According to ωB97M-V/SMD//B3LYP-D4 with no outer waters, aqueous [Ge(C2H2O3)(OH)4]²⁻ (octahedral, singlet, ligand bound by 1 alcohol O and 1 carboxyl O; ligand, in any protonation state: glycolate) has a Ge partial atomic charge (IAO) of 1.64 e, an intrinsic atomic orbital charge on the glycolate ligand of -1.32 e, an average IAO charge per hydroxide ligand of -0.58 e and a partial charge on the most positive H atom from intrinsic atomic orbital analysis of 0.381 e.